r2SCAN+rVV10//rev-vdW-DF2 gives the reaction Ru(Cp)* + H* → Ru* + CpH* on Al-terminated RuAl(100) (remark: the same calculation in rev-vdW-DF2 missed its lab check; the saddle is only one stage's, and another may be higher; DFT didn't follow the whole path; the saddle is mainly another motion than the bond's breaking) a reaction barrier referenced to the separately adsorbed reactants of 2.41 eV.